Simulation summary

r2SCAN+SOC gives a (001)-oriented BaPt4In6 surface (space group #121) (film thickness 14.9 Å) a surface energy σ of 1.09 J m-2.

HISS gives the (100) surface of TlSe-type InGaTe2 (space group I4/mcm) (8.3 Å film) (remark: doubtful: it includes the strain energy of another functional's geometry) a surface energy σ of 0.15 J m-2.

MACE-MPA-0 (machine-learned potential) gives the (110) surface of RuPdP (space group F-43m) (9.8 Å film) a surface energy σ of 1.35 J m-2.

DFT-LDA gives a (10-10)-oriented MgHf2Ni4Al surface (space group #164) (film thickness 10.7 Å) (remark: doubtful: it includes the strain energy of another functional's geometry) a surface energy σ of 2.84 J m-2.

DFT (PBEsol) gives a (001)-oriented orthorhombic SrSnO3 surface (space group #62) (film thickness 8.6 Å) a surface energy σ of 1.26 J m-2.

PET-OMat-S (machine-learned potential) gives the (110) surface of V2Al3 (space group P4132) (9.4 Å film) a surface energy σ of 1.96 J m-2.

DFT (PBEsol) gives a (001)-oriented Sr2Rh3Sb4 surface (space group #69) (film thickness 13.3 Å) a surface energy σ of 0.30 J m-2.

PET-MAD-S 1.6 (machine-learned potential) predicts that the (11-20) surface of Ti4ZnGeC2 (space group P-6m2) (6.1 Å film) has a surface energy σ of 2.44 J m-2.